Simulation summary

Formula	Case	Method	Remark	ΔETS relative to the clean surface (gas-phase reference for both) [eV]
oxygen-assisted abstraction (CH3)2NNH2* + O* → CH3N(CH2)NH2* + OH* on Mo(110) precovered with 10.7 O per nm²	supercell area of 1.12 nm²	RPBE//rev-vdW-DF2	the layer has a lower arrangement that the search missed; the layer rearranges into a higher form than its reference, and a lower one may exist	1.55
reaction HCOOH* → HCO* + OH* on Ir(111) precovered with 1.9 (MeCp) per nm²	supercell area of 1.61 nm²	r2SCAN+rVV10//rev-vdW-DF2	the same calculation in rev-vdW-DF2 missed its lab check on clean surfaces' barriers; the clean surface's cell may differ in width	0.05